3C-GaP, Nb_Ga, charge +1, spin 1/2, about D2d symmetry, nucleus: Ga with 4 P at 2.35 to 2.41 Å, 3.88 Å from the atom with the most spin, mean of 4 alike
functional: r2SCAN on HSE06 geometries
net spin on the atom (in its Voronoi cell): -0.001 electrons